Simulation summary

Formula; Symmetry; System; Functional; Remark; Result
PtP2S6; C2, #5; sulfur-site oxygen, site 4c at 0.24 -0.0 0.76; r2SCAN+rVV10 with HSE06 band edges; -; "number of unpaired electrons (q = 0) 0.00; number of unpaired electrons (q = -1) 1"
B1 MnO(110); -; terminated by MnO over MnO, from the bulk band edges; r2SCAN+U; -; ionization potential 4.51 eV
LaNb7O12; P2_1/c, #14; oxygen-site fluorine, site 2a at 0 0 0; r2SCAN with HSE06 band edges; further charges may be stable; "number of unpaired electrons (q = +1) 0.00; number of unpaired electrons (q = 0) 1"
β-Ga2O3; C2/m, #12; complex of oxygen-site sulfur and gallium-site silicon; HSE06 hybrid DFT; -; "(3+/+) charge transition level above the VBM 1.18 eV; (3+/+) charge transition level below the CBM 3.00 eV"